When hexafluoroacetylacetone (enol) adsorbed on fluorinated rutile TiO2(110), with 5.2 terminal F and 5.2 bridging F per nm² (coverage 0.87 per nm², intact) is calculated with r²SCAN+rVV10 (remark: the surface is metastable, as it has a lower form), the net Bader charge on the adsorbate is 0.01 e and the vacuum level shift on adsorption is -0.08 eV.

When wurtzite Zn0.67Mg0.33O with Sc on 8.33% of the cation sites and compensating vacancies on 4.17% of the cation sites (stress-free, one quasi-random Zn26Mg16Sc4O48 cell, uniform polarization reversal through the layered hexagonal structure) is calculated with r²SCAN+rVV10, the spontaneous polarization (half the charge switched along c) is 62.9 μC/cm², the mean travel of the anions relative to the cations is 0.911 Å and the effective charge of an anion over its travel is -2.02 e.

When an ordered monolayer of the sulfonic acid C10H5F17O3S (R-SO3H → RSO3* + ½ H2, R = 1H,1H,2H,2H-perfluorodecyl) on bare Ag(111) (3.47 molecules per nm², 1 per cell) is calculated with rev-vdW-DF2 (remark: not checked against measurements), the reaction energy per molecule (from the uncoated surface and the gas, negative if favourable) is -1.54 eV, the reaction energy per area (from the uncoated surface and the gas, negative if favourable) is -5.3 eV/nm² and the work function of the uncoated surface is 4.81 eV.

When a B atom (bonded to 3 H, and to N and 2 Ti of the surface) of intact adsorbed BH3 on clean TiN(100) surface (coverage 0.86 per nm²) is calculated with PBEsol ΔSCF on r²SCAN+rVV10 geometries (remark: its lab check passed, but had no case like this), the core-level B 1s binding energy (from the Fermi level, calibrated to one measured line) is 190.12 eV.

When a Ga atom (bonded to 4 O at 1.79 to 1.92 Å) in amorphous In-Ga oxide (In:Ga = 1:2) (defect-free, quenched sample 7) is calculated with LAK on r²SCAN geometries (remark: such values missed their lab check; a learned potential made the glass), the quadrupole coupling C_Q of ⁷¹Ga is 30.2 MHz.

We ran HISS on the carbon-silicon pair (C_O–Si_Hf) in baddeleyite-type hafnium oxide (on the O site with 4 Hf neighbours at a mean 2.20 Å, net spin 1 μB at charge -1 and 0 μB at charge -2) (remark: one charge is never the lowest (negative U); the host also self-traps holes; from an extrapolated curve; such barriers missed their lab check, and real ones can be far lower) and found that its classical capture barrier from the configuration-coordinate curves (hole capture at charge -2) is 2.09 eV.

We ran PBEsol on HSE06 geometries on the iron-beryllium pair (Fe_Ga–Beᵢ) in alpha-gallium nitride (charge +2, spin 5/2, about Cs symmetry, nucleus: Fe with 4 N at 1.95 to 2.10 Å, part of the defect and with the most spin) (remark: transition-metal guests' couplings missed their lab check; the orbital term is left out, and may be large) and found that its isotropic ⁵⁷Fe hyperfine coupling a is -10.5 MHz and its axial ⁵⁷Fe hyperfine coupling b (A∥ = a + 2b) is -0.15 MHz.

When the reactant complex of the gas-phase abstraction Al(CH3CH(CH3)O)(CH3)2 + NH2 → Al(CH3CH(CH2)O)(CH3)2 + NH3 (doublet) is calculated with ωB97X-D3(BJ), the entropy at 298 K and 1 bar relative to the separated reactants is -143.7 J/(mol K), the Al-N distance (additional bond between the two reactants) is 1.79 Å, the Al-N Mayer bond order (additional bond between the two reactants) is 1.16, the total Hirshfeld charge on the first reactant's atoms is 0.21 e and the net spin population on the first reactant's atoms is 0.95.

When the etch step (*O)3Si(NH2) + HCl(g) → (*O)2SiCl(NH2) + *OH (HCl breaking the Si-O back bond) on low-cristobalite SiO₂(101) with 4.9 NH₂ per square nanometre (1.63 nm² cell) is calculated with HSE06-D3(BJ)//r²SCAN+rVV10 (remark: not checked against measurements; the surface is metastable, as it has a lower form), the reaction energy (from the separated reactants to the product) is 0.77 eV and the reaction energy (from the separated reactants to the product, at the best site found) is 0.13 eV.

When an Al atom (bonded to O and 2 C, and to O of the surface) of intact adsorbed AlMe2(OiPr) on clean m-ZrO₂(1̄11) (coverage 0.75 per nm²) is calculated with r²SCAN ΔSCF on r²SCAN+rVV10 geometries (remark: its lab check passed, but had no case like this; its calibration, in a metal, may not carry over), the core-level Al 2p3/2 binding energy (from the vacuum level of the adsorbate-free surface, calibrated to one measured line) is 78.30 eV.

When the band of the Si-N stretch of NH2 bonded to Si (the lower in wavenumber of 2 such; 2 modes per cell) at the reacting site after the step N-H* + SiMe3(NMe2) → N-SiMe3* + HNMe2 on amorphous Si₃N₄ surface terminated with 4.3 NH₂ and 4.3 NH groups per nm² (1.2 nm² cell) is calculated with r²SCAN+rVV10 (remark: such values missed their lab check in r2SCAN+rVV10; one small patch, and a learned potential made the glass; the product may have lower forms), the harmonic wavenumber (intensity-weighted mean) is 805 cm-1 and the harmonic wavenumber with D in place of H is 767 cm-1.

We ran r2SCAN meta-GGA on interstitial Zn at the core of the 30° Shockley partial dislocation with As core atoms in aluminum arsenide in F4̄3m (Burgers vector 1/6⟨112⟩, line along ⟨110⟩, glide plane (111), core structure: glide set, with its core atoms paired along the line, one defect per 16.1 Å of line) (remark: this method missed its lab check in Si) and found that its binding energy to the dislocation (positive if they attract, Fermi level at mid-gap, charge 0 at the core and +2 in the bulk) is 2.45 eV and its binding energy to the dislocation (positive if they attract, charge 0) is 2.76 eV.

When dissolved Bi in RuAl in Pm-3m (rich limits set by the pure elements or spontaneous vacancies, ignoring other compounds) is calculated with r2SCAN meta-GGA (remark: this method missed its lab check; may not be converged with the cell's size; this route is in doubt), the equilibrium activation energy of diffusion by Ru vacancies, from its most stable site (Ru-rich) is 5.00 eV and the equilibrium activation energy of diffusion by Ru vacancies, from its most stable site (Al-rich) is 2.49 eV.

When perovskite SrTiO3 with 4 Ba for Sr in 8 formula units (one quasi-random cell, (110) film at -2% biaxial strain, space group Ama2, pseudocubic axes a ≤ b) is calculated with DFT (PBEsol) (remark: the same calculation in PBEsol on the r2SCAN+rVV10 structure missed its lab check; for one orientation of the dopants), the optical permittivity along a is 6.07, the optical permittivity along b is 6.07 and the optical permittivity along c is 6.38.

We ran r2SCAN meta-GGA on a Ga atom (bonded to 4 O; 3.74 Å from the defect) at an O vacancy (charge 0; the missing O was bonded to 4 In; nearest metals In at 1.8 Å, In at 1.9 Å, In at 1.9 Å, In at 3.6 Å and In at 3.7 Å) in amorphous In-Ga-Zn oxide (In:Ga:Zn = 5:1:3) (remark: such values missed their lab check; a learned potential made the glass) and found that its quadrupole coupling C_Q of ⁷¹Ga is -15.6 MHz and its field-gradient asymmetry η is 0.64.

When Y,H-codoped t-HfO₂ (P42/nmc) with 3.12% Y on the cation sublattice and 1.56% H on the anion sublattice (stress-free, one quasi-random Hf31YO63H cell) is calculated with r²SCAN+rVV10 (remark: not checked against measurements), the calculated band gap (counting any defect levels) is 5.1 eV.

When an O atom (bonded to 3 Ga; 2.35 Å from the defect) at an O vacancy (charge +2; the missing O was bonded to 2 Ga and 1 Zn; nearest metals Ga at 2.0 Å, Zn at 2.1 Å, Zn at 2.7 Å, Ga at 3.2 Å and Ga at 3.2 Å) in a-In–Ga–Zn–O with cation ratio In:Ga:Zn = 2:3:1 is calculated with LAK on r²SCAN geometries (remark: such values missed their lab check; a learned potential made the glass; includes a lasting rearrangement of the glass), the quadrupole coupling C_Q of ¹⁷O is 5.73 MHz.

We ran rev-vdW-DF2//r²SCAN+rVV10 on the etch step *AlF2 + *N + HF(g) + HF(g) → *AlF2-F + *N-H + HF(g), where F is shared with Al (HF splitting its H-F bond over AlF2 and N, with a second HF as the proton's relay) on AlN(0001), with three F for every four top Al atoms (1.00 nm² cell) (remark: not checked against measurements; other bonds change too; the polar slab has an unscreened field) and found that its reaction energy (from the separated reactants to the separated products) is -1.23 eV.

When a single Cl-for-O substitution in an amorphous oxide with cation composition In:Ga:Zn = 1:2:1 (at an O site originally bonded to Ga at 1.85 Å, Zn at 1.94 Å, In at 2.27 Å) is calculated with r2SCAN meta-GGA (remark: a learned potential made the glass; not checked against measurements; one site in one model), the Fermi level, counted upwards from the conduction band minimum, at which the ion takes two electrons and parts into a neutral O vacancy and a distant ion (charge +1) is 0.43 eV.

We ran HSE06 ΔSCF on an O atom (bonded to 3 Si at 1.79 to 1.80 Å; 4.9 Å from the defect's centre; 4.7 Å into the amorphous SiO2 from the interface) at an O vacancy (charge +2; 2.0 Å into the amorphous SiO2 from the interface) in a stack of m-HfO₂(001) on a-SiO₂ (remark: atoms' shifts narrowly missed their lab check; one small model of the interface; atoms move off their sites; includes this model's interface dipole) and found that its core-level O 1s binding-energy shift (relative to the mean line inside the monoclinic HfO2 without the defect) is 4.61 eV.

We ran r²SCAN+rVV10//rev-vdW-DF2 on the surface reaction C₂H₂(a) → CHC(a) + H(a) on the Si termination of HfSi(210) (unit cell axes b < c < a) (remark: not checked against measurements) and found that its reaction energy (each species adsorbed separately) is 0.55 eV.

We ran r2SCAN meta-GGA on a metal with a share of the trapped electrons at an O vacancy (charge 0) in a-In–Ga–Zn–O with cation ratio In:Ga:Zn = 3:1:2 (remark: such values missed their lab check, which had only other elements; a learned potential made the glass; some sites may ionize in a larger cell; some sites include a lasting rearrangement of the glass) and found that its size of the quadrupole coupling C_Q of ¹¹⁵In (mean over the 11 sites where it's bonded to 5 O) is 185 MHz.

We ran harmonic transition-state theory on optB88-vdW//rev-vdW-DF2 on conversion of the ring species cyclo[C(CH₂CH)CHCHCHCH]* to cyclo[C(CH₂C)CHCHCHCH]* with release of H* onto Ir(100) (remark: the same calculation in rev-vdW-DF2 missed its lab check on barriers) and found that its log10 of the forward rate constant in s⁻¹ (200 °C) is 6.7, its log10 of the forward rate constant in s⁻¹ (300 °C) is 7.9, its log10 of the forward rate constant in s⁻¹ (400 °C) is 8.7 and its log10 of the backward rate constant in s⁻¹ (300 °C, per site at unit coverages) is 5.9.

We ran harmonic transition-state theory on rev-vdW-DF2 on the SiCl₂SiCl₃–Cl bond-breaking step Si₂Cl₆* → SiCl₂SiCl₃* + Cl* on Si-terminated CoSi₂(111) with 3.4 acac nm⁻² preadsorbed (1.49 nm² cell, acac: acetylacetonate) (remark: this method missed its lab check on clean surfaces' barriers; the layer has a lower arrangement that the search missed; counts from the reactant's rearranged layer; the top may be too high, as its layer is in a higher form than the reactant's; the barrier may be too low, as DFT didn't follow the whole path; may be too fast, as any rise to the separated fragments isn't counted) and found that its log10 of the reaction probability per collision from the gas (300 °C, if the layer doesn't block it) is -8.8.